Within LDA, polar orthorhombic (Pca21) Hf0.5Zr0.5O2 with K on 6.25% of the cation sites and compensating vacancies on 4.69% of the O sites (stress-free, one quasi-random Hf15Zr15K2O61 cell) (remark: not checked against measurements; a more distorted form of the stress-free polar phase is lower) is found to have a calculated E$_{g}$ (counting any defect levels) of 3.46 eV. Within HSE06 on r2SCAN+rVV10 geometries, ZrSSe on GaSe with the S plane at the interface (S-Zr-Se upward), AbbA BaC stacking (site letters run upward, cations lowercase and anions uppercase, layers constrained to equal in-plane lattice constants) (remark: not checked against measurements) is found to have a calculated E$_{g}$ of 1.30 eV. Within HSE06 on r2SCAN+rVV10 geometries, wurtzite-type GaN with lithium substituted on 2.08% and titanium on 4.17% of the cation sites (zero stress, single Ga$_{45}$Ti$_{2}$LiN$_{48}$ SQS, homogeneous polarization switching via the nonpolar h-BN-like phase) is found to have a calculated E$_{g}$ (at the transition state) of 2.76 eV. wurtzite ZnO doped with 25% Ca on the cation sites ((0001) film, biaxial strain ε = +1%, one Zn$_{36}$Ca$_{12}$O$_{48}$ quasirandom cell, lowest-lying unconstrained +P to −P path found, 48 f.u.) was studied in HSE06 on r2SCAN+rVV10 geometries, where its calculated E$_{g}$ (at the transition state) equals 3.15 eV. an α-In$_{2}$Se$_{3}$-like In$_{2}$S$_{3}$ homobilayer in AcBbA BcCaB registry (bottom layer tetrahedral side up, top layer tetrahedral side down) (compressed along the stacking direction at 4 GPa, stacking written bottom first, anions in caps) was studied in HSE06 on r2SCAN+rVV10 geometries (remark: not checked against measurements; a layer's own planes slip at some shifts, so it may keep its form only by symmetry), where its calculated E$_{g}$ equals 1.86 eV. aluminum-doped tetragonal ZrO$_{2}$ (space group P42/nmc) with Al on 12.5% of its cation sites and compensating vacancies on 3.12% of its O sites (ε$_{xx}$ = ε$_{yy}$ = +2% referred to the polar phase's (001) plane, this phase's own lowest-energy orientation, one SQS realization, Zr$_{28}$Al$_{4}$O$_{62}$) was studied in HSE06 on r2SCAN+rVV10 geometries (remark: not checked against measurements; the tetragonal cell is distorted, and is tetragonal only on average), where its calculated E$_{g}$ (counting any defect levels) equals 5.37 eV. Within optB86b-vdW, SnSSe (S/Sn/Se, bottom to top) atop monolayer ZrS$_{2}$, AbC BaC stacking (site letters run upward, cations lowercase and anions uppercase, layers constrained to equal in-plane lattice constants) (remark: not checked against measurements) is found to have a calculated E$_{g}$ of 0.72 eV. layered hexagonal (held flat) Al0.75Sc0.25N with Si on 6.25% of the cation sites and compensating vacancies on 2.08% of the cation sites (clamped to the wurtzite phase's (0001) plane at 0% biaxial strain, one quasi-random Al32Sc12Si3N48 cell) was studied in HSE06 on r2SCAN+rVV10 geometries (remark: this method missed its lab check), where its calculated E$_{g}$ (counting any defect levels) equals 3.04 eV. Hf$_{0.5}$Zr$_{0.5}$O$_{2}$ (polar orthorhombic, No. 29) doped with Mg and W on 6.25% and 6.25% of the cation sites respectively (fully relaxed, single Hf$_{14}$Zr$_{14}$Mg$_{2}$W$_{2}$O$_{64}$ SQS) was studied in GGA-PBEsol (remark: not checked against measurements), where its calculated E$_{g}$ (counting any defect levels) equals 2.57 eV. antipolar o-ZrO$_{2}$ (Pbca) (epitaxially strained to the (011) plane of the polar phase at -3% biaxial strain, in its own lowest-energy orientation) was studied in r2SCAN+rVV10 (remark: not checked against measurements), where its calculated E$_{g}$ equals 4.35 eV. polar orthorhombic (Pca21) Hf0.5Zr0.5O2 with Zn on 3.12% of the cation sites and compensating vacancies on 1.56% of the O sites ((111) film at -2% biaxial strain, one quasi-random Zr16Hf15ZnO63 cell, uniform polarization reversal through the tetragonal structure) was studied in HSE06 on r2SCAN+rVV10 geometries (remark: the tetragonal structure is distorted), where its calculated E$_{g}$ (at the transition state) equals 5.44 eV. Within DD-PBE0 on r2SCAN+rVV10 geometries, a (110) SrTiO$_{3}$/CaTiO$_{3}$ perovskite SL (3 and 1 cation planes in turn, stress-free, space group Pnc2) (remark: not checked against measurements) is found to have a calculated E$_{g}$ of 3.59 eV. cation-deficient wurtzite AlN with 2.08% of cation sites vacant to compensate Si on 6.25% of cation sites (biaxially strained (+3%) (0001) film, single Al$_{44}$Si$_{3}$N$_{48}$ SQS, coherent polarization reversal through the layered hexagonal phase) was studied in HSE06 on r2SCAN+rVV10 geometries, where its calculated E$_{g}$ (at the transition state) equals 4.57 eV. Within HSE06 on r2SCAN+rVV10 geometries, co-substituted orthorhombic HfO$_{2}$ (space group Pbcn, No. 60) with 12.5% Gd occupancy of the cation sites and 6.25% F occupancy of the anion sites (fully relaxed, single Hf$_{28}$Gd$_{4}$O$_{60}$F$_{4}$ SQS) (remark: not checked against measurements; 4f levels left out) is found to have a calculated E$_{g}$ (counting any defect levels) of 6.51 eV. Within HSE06 on r2SCAN+rVV10 geometries, perovskite LaLuO3 ((110) film at +2% biaxial strain, space group Pnma) (remark: not checked against measurements; 4f levels left out) is found to have a calculated E$_{g}$ of 6.62 eV. Within LDA, planar-constrained hexagonal h-ZnO doped with Hf on 4.17% of cation sites and charge-balanced by 4.17% cation vacancies (fully relaxed, single Zn$_{44}$Hf$_{2}$O$_{48}$ SQS) (remark: the same calculation in HSE06 missed its lab check) is found to have a calculated E$_{g}$ (counting any defect levels) of 0.93 eV. polar o-Hf$_{0.5}$Zr$_{0.5}$O$_{2}$ co-doped with cation-site La (3.12%) and anion-site F (1.56%) (σ = 0, Zr$_{16}$Hf$_{15}$LaO$_{63}$F SQS (one configuration), homogeneous P reversal through Pbcm, O anions traversing the metal planes) was studied in HSE06 on r2SCAN+rVV10 geometries, where its calculated E$_{g}$ (at the transition state) equals 5.59 eV. Within HSE06 on r2SCAN+rVV10 geometries, a bilayer of GaSe-type In2SeTe (Se-In-In-Te from the bottom) in AbbA CaaC stacking (bottom-up stacking notation, uppercase anions) (remark: not checked against measurements) is found to have a calculated E$_{g}$ of 1.52 eV. monolayer SnS2 on a polar monolayer of CuGaP2Se6 (√3×√3 on 1×1 cells, rotated by 30°, the polar layer strained to fit, the polar layer's dipole away from SnS2, which lies on its side without the Cu) was studied in HSE06 on r2SCAN+rVV10 geometries (remark: not checked against measurements), where its calculated E$_{g}$ equals 1.51 eV. Within HSE06 on r2SCAN+rVV10 geometries, In-doped polar orthorhombic ZrO$_{2}$ (Pca2₁) with In on 6.25% of cation sites and charge-compensating vacancies on 1.56% of O sites ((111) epitaxial film, biaxial strain of -2%, alloy modelled by one Zr$_{30}$In$_{2}$O$_{63}$ SQS, spatially uniform switching by oxygen transit through the metal planes, via Pbcm) is found to have a calculated E$_{g}$ (at the transition state) of 4.87 eV. rock salt Al0.75Sc0.25N with Zn on 2.08% of the cation sites and Hf on 2.08% of the cation sites (stress-free, one quasi-random Al34Sc12HfZnN48 cell) was studied in HSE06 on r2SCAN+rVV10 geometries (remark: this method missed its lab check), where its calculated E$_{g}$ (counting any defect levels) equals 2.76 eV. cubic rocksalt (B1) AlN with boron and yttrium substituting 4.17% and 4.17% of the cations, respectively (fully relaxed, single Al$_{44}$B$_{2}$Y$_{2}$N$_{48}$ SQS) was studied in r²SCAN (remark: the same calculation in HSE06 missed its lab check), where its calculated E$_{g}$ (counting any defect levels) equals 3.91 eV. Within HSE06 on r2SCAN+rVV10 geometries, P21/c HfO$_{2}$ with 6.25% of the cations replaced by Al and 3.12% by W (fully relaxed, single Hf$_{29}$Al$_{2}$WO$_{64}$ SQS) (remark: not checked against measurements) is found to have a calculated E$_{g}$ (counting any defect levels) of 3.81 eV. a 6-layer stack of BN in Ab Ca Bc Ca Ab Bc stacking (sites lettered from the bottom, anions in capitals) was studied in r2SCAN+rVV10 (remark: not checked against measurements), where its calculated E$_{g}$ equals 4.71 eV.